First-principles data

tetragonal STO (P4/mbm, no. 127) ((110) biaxial strain, ε = -1.6%) was studied in PET-OMAD-S+D3(BJ) (machine-learned potential), where its strain-induced change in total energy equals 7.725 meV per atom and its ⟨σ∥⟩ (tension positive) equals -6.942 GPa. A two-dimensional (2D) nanosheet of BiGeS4Sb (biaxial in-plane strain ε = +0.5%) was studied in MACE-MPA-0 (machine-learned potential), where its strain-induced change in total energy equals 0.317 meV per atom and its avg. in-plane σ2D (tension > 0) equals 0.519 N/m. Within PBE, trigonal Cd4Hg2STe5 (P3m1, no. 156) (-1% strain applied along the [0001] axis) is found to have a strain-induced change in total energy of 0.593 meV per atom and a tension-positive uniaxial stress of -0.492 GPa. Within PBEsol, orthorhombic zinc metasilicate (Ibam, no. 72) ((001) biaxial strain, ε = +3%) is found to have a strain-induced change in total energy of 10.68 meV per atom and a ⟨σ∥⟩ (tension positive) of 4.199 GPa.